Calculated properties

When the hydrated C7H7N2⁺ ion in solution (singlet, protonated at ring N ×2; ligand, in any protonation state: benzimidazole) is calculated with B3LYP-D4/C-PCM with no outer waters, the N-H bond length of the most positive H is 1.020 Å and the zero-point energy is 346.7 kJ/mol.
We ran B3LYP-D4/C-PCM with no outer waters on the C4H5NO4²⁻ anion in an aqueous medium (singlet; ligand, in any protonation state: iminodiacetate) and found that its N-H bond length of the most positive H is 1.020 Å and its zero-point energy is 255.0 kJ/mol.
We ran B3LYP-D4/C-PCM with no outer waters on C3H10N2 dissolved in water (singlet; ligand, in any protonation state: 1,3-diaminopropane) and found that its N-H bond length of the most positive H is 1.022 Å and its zero-point energy is 362.8 kJ/mol.
When aqueous C4H15N3²⁺ (singlet, protonated at amine N ×2; ligand, in any protonation state: diethylenetriamine) is calculated with B3LYP-D4/C-PCM with no outer waters, the N-H bond length of the most positive H is 1.029 Å and the zero-point energy is 563.4 kJ/mol.
When C2H8N2 dissolved in water (singlet; ligand, in any protonation state: ethylenediamine) is calculated with B3LYP-D4/C-PCM with no outer waters, the N-H bond length of the most positive H is 1.022 Å and the zero-point energy is 288.7 kJ/mol.